PBEsol+D3 run on Al₂Ga₃In₅Sb₁₀ (Pm, no. 6) (remark: doubtful: it includes the strain energy of another functional's geometry) finished: enthalpy of mixing ΔH_mix from the Cm end members Ga₄AlSb₅ and In₄AlSb₅ = 6.243 meV per atom